Computed values

Q: What does r²SCAN+U give for Mg<sub>3</sub>MnO<sub>4</sub> (No. 139)?
A: The density ρ is 4.06 g/cc and the energy relative to competing phases is 24 meV atom⁻¹.